{"formula": "Ti6SnPb", "sg": "F4132", "case": "2 + 2 superlattice", "xc": "MACE-MPA-0 (machine-learned potential)", "Hill shear modulus [GPa]": 39.66, "polycrystalline Young's modulus (Hill) [GPa]": 106.1, "Poisson's ratio νH in the Hill approximation": 0.338, "longitudinal sound speed in the polycrystalline material [km/s]": 4.816, "vt (polycrystal) [km/s]": 2.382, "Debye temperature from elastic constants [K]": 302.6}
{"formula": "Co₂SiZn", "sg": "P4/mmm", "xc": "PET-OMat-S (machine-learned potential)", "Hill shear modulus [GPa]": 85.57, "polycrystalline Young's modulus (Hill) [GPa]": 221.6, "elastic tensor component C11 [GPa]": 295.8, "elastic tensor component C12 [GPa]": 116.3, "elastic tensor component C13 [GPa]": 148.8, "elastic tensor component C33 [GPa]": 211.3}
{"formula": "GaLaSe₂", "sg": "Pmn2₁", "xc": "MACE-MPA-0 (machine-learned potential)", "Hill shear modulus [GPa]": 29.05, "polycrystalline Young's modulus (Hill) [GPa]": 74.21, "Poisson's ratio νH in the Hill approximation": 0.277, "longitudinal sound speed in the polycrystalline material [km/s]": 3.962, "vt (polycrystal) [km/s]": 2.199, "Debye temperature from elastic constants [K]": 248.3}
{"formula": "C₃NbTiW₂", "sg": "Cm", "case": "1 + 1 superlattice", "xc": "PET-MAD-S 1.6 (machine-learned potential)", "Hill shear modulus [GPa]": 125.5, "polycrystalline Young's modulus (Hill) [GPa]": 324.9, "highest Γ-point phonon frequency of the simulation cell [1/cm]": 731.5, "Poisson's ratio νH in the Hill approximation": 0.294, "longitudinal sound speed in the polycrystalline material [km/s]": 6.205, "vt (polycrystal) [km/s]": 3.350}
{"formula": "CoLaPt", "sg": "Imma", "xc": "PET-OMat-S (machine-learned potential)", "Hill shear modulus [GPa]": 29.20, "polycrystalline Young's modulus (Hill) [GPa]": 79.51, "highest Γ-point phonon frequency of the simulation cell [1/cm]": 247.1, "Poisson's ratio νH in the Hill approximation": 0.361, "longitudinal sound speed in the polycrystalline material [km/s]": 3.623, "vt (polycrystal) [km/s]": 1.688}
{"formula": "CrMnTi₄", "sg": "Cmmm", "case": "1 + 1 superlattice", "xc": "PET-OMat-S (machine-learned potential)", "Hill shear modulus [GPa]": 19.16, "polycrystalline Young's modulus (Hill) [GPa]": 54.69, "Poisson's ratio νH in the Hill approximation": 0.428, "longitudinal sound speed in the polycrystalline material [km/s]": 5.225, "vt (polycrystal) [km/s]": 1.859, "Debye temperature from elastic constants [K]": 255.6}
{"formula": "BaAgSb", "sg": "P63/mmc", "xc": "GGA-PBEsol", "Hill shear modulus [GPa]": 28.66, "polycrystalline Young's modulus (Hill) [GPa]": 71.08, "elastic tensor component C11 [GPa]": 105.2, "elastic tensor component C12 [GPa]": 36.59, "elastic tensor component C13 [GPa]": 25.13, "elastic tensor component C33 [GPa]": 53.19}
{"formula": "CoInNiPdSb", "sg": "Pmc2₁", "case": "2 + 2 superlattice", "xc": "PET-OMat-S (machine-learned potential)", "Hill shear modulus [GPa]": 44.73, "polycrystalline Young's modulus (Hill) [GPa]": 119.8, "Poisson's ratio νH in the Hill approximation": 0.339, "longitudinal sound speed in the polycrystalline material [km/s]": 4.490, "vt (polycrystal) [km/s]": 2.216, "Debye temperature from elastic constants [K]": 289.2}
{"formula": "Mo₃Sn₂V₃", "sg": "R32", "case": "1 + 1 superlattice", "xc": "PET-MAD-S 1.6 (machine-learned potential)", "Hill shear modulus [GPa]": 89.21, "polycrystalline Young's modulus (Hill) [GPa]": 229.2, "highest Γ-point phonon frequency of the simulation cell [1/cm]": 257.4, "Poisson's ratio νH in the Hill approximation": 0.285, "longitudinal sound speed in the polycrystalline material [km/s]": 5.750, "vt (polycrystal) [km/s]": 3.155}
{"formula": "Hf₆PdPt", "sg": "Pm-3", "xc": "PET-OMat-S (machine-learned potential)", "Hill shear modulus [GPa]": 32.82, "polycrystalline Young's modulus (Hill) [GPa]": 90.60, "elastic tensor component C11 [GPa]": 199.2, "elastic tensor component C12 [GPa]": 89.94, "elastic tensor component C44 [GPa]": 23.04, "highest Γ-point phonon frequency of the simulation cell [1/cm]": 202.4}
{"formula": "BPdPt", "sg": "Pmn2₁", "case": "1 + 1 superlattice", "xc": "MACE-MPA-0 (machine-learned potential)", "remark": "doubtful: it relaxed to a cell whose proportions differ from the given one's by over 8%", "Hill shear modulus [GPa]": 39.17, "polycrystalline Young's modulus (Hill) [GPa]": 110.3, "highest Γ-point phonon frequency of the simulation cell [1/cm]": 556.4, "Poisson's ratio νH in the Hill approximation": 0.408, "longitudinal sound speed in the polycrystalline material [km/s]": 4.407, "vt (polycrystal) [km/s]": 1.734}
{"formula": "HfLi2AgAuHg", "sg": "Pc", "case": "2 + 2 superlattice", "xc": "PET-MAD-S 1.6 (machine-learned potential)", "Hill shear modulus [GPa]": 14.88, "polycrystalline Young's modulus (Hill) [GPa]": 41.11, "Poisson's ratio νH in the Hill approximation": 0.381, "longitudinal sound speed in the polycrystalline material [km/s]": 2.676, "vt (polycrystal) [km/s]": 1.174, "Debye temperature from elastic constants [K]": 150.9}
{"formula": "Au₃Sn", "sg": "Imm2", "xc": "PET-MAD-S 1.6 (machine-learned potential)", "Hill shear modulus [GPa]": 11.20, "polycrystalline Young's modulus (Hill) [GPa]": 32.29, "highest Γ-point phonon frequency of the simulation cell [1/cm]": 132.1, "Poisson's ratio νH in the Hill approximation": 0.442, "longitudinal sound speed in the polycrystalline material [km/s]": 2.663, "vt (polycrystal) [km/s]": 0.858}
{"formula": "CaGa₇MgSr", "sg": "Pmm2", "case": "1 + 1 superlattice", "xc": "PET-OMat-S (machine-learned potential)", "Hill shear modulus [GPa]": 24.91, "polycrystalline Young's modulus (Hill) [GPa]": 63.42, "highest Γ-point phonon frequency of the simulation cell [1/cm]": 246.1, "Poisson's ratio νH in the Hill approximation": 0.273, "longitudinal sound speed in the polycrystalline material [km/s]": 4.036, "vt (polycrystal) [km/s]": 2.256}
{"formula": "TaNb2SiGe", "sg": "Cmmm", "case": "2 + 2 superlattice", "xc": "PET-MAD-S 1.6 (machine-learned potential)", "Hill shear modulus [GPa]": 96.72, "polycrystalline Young's modulus (Hill) [GPa]": 244.1, "highest Γ-point phonon frequency of the simulation cell [1/cm]": 404.2, "Poisson's ratio νH in the Hill approximation": 0.262, "longitudinal sound speed in the polycrystalline material [km/s]": 5.585, "vt (polycrystal) [km/s]": 3.172}
{"formula": "NiPdPtTa", "sg": "P4/mmm", "case": "2 + 2 superlattice", "xc": "EAM (force field)", "remark": "doubtful: it relaxed to a cell whose proportions differ from the given one's by over 8%", "Hill shear modulus [GPa]": 42.58, "polycrystalline Young's modulus (Hill) [GPa]": 119.6, "Poisson's ratio νH in the Hill approximation": 0.405}